Computed values

Compound  Symmetry  System  observed  Theory  Theoretical band gap [eV]
S3 Se1 Sn2  P-1, #2  -  -  rVV10  0.4
OII-HfO2  -  uniaxial strain ∥ [010]: -1%  HfO2 (phase not stated): band gap = 5.6 eV (approximate, gate dielectric)  rMGGAC  3.9
HfTiN2Br2  P2/m  -  -  HSE06+D3(BJ)  1.7
InGa2BP4  R3m  -  -  HISS  1.3